Computed values

Nb2CSe2 [P-3m1], sheet, 1 layer by r2SCAN+D3(BJ) -> average nearest-neighbour interatomic distance 2.392 angstrom, thickness between the outermost atoms 5.898 angstrom, cell parameter a 3.318 angstrom